r²SCAN predicts that MAX-phase GaNV2 has a formation energy of -0.9 eV per atom.